At the HSE06 on r2SCAN geometries level, a Ga atom (bonded to 4 O; to 5 O without the defect; 3.68 Å from the defect) at an O vacancy holding one H (charge -1; as H on metal; the missing O was bonded to 3 In and 1 Ga; nearest metals In at 2.2 Å, In at 2.2 Å, Ga at 2.6 Å, In at 2.9 Å and In at 3.0 Å) in amorphous In-Ga-Zn oxide (In:Ga:Zn = 4:1:1) (remark: such values missed their lab check; a learned potential made the glass; metals trap two of the electrons, and in HSE06 such forms are almost never as stable as charge +1; includes a lasting rearrangement of the glass) shows a quadrupole coupling C_Q of ⁷¹Ga of -14.9 MHz.
According to scalar-relativistic MP2, the Ga–Sn pair (neutral atoms, isolated) (lowest electronic state found, relative to the separate atoms) (remark: not checked against measurements) has an interaction energy (1.4 Å apart) of 27.17 eV, an interaction energy (1.5 Å apart) of 17.30 eV, an interaction energy (1.6 Å apart) of 10.90 eV, an interaction energy (1.8 Å apart) of 3.583 eV, an interaction energy (2 Å apart) of 0.407 eV and an interaction energy (2.2 Å apart) of -1.233 eV.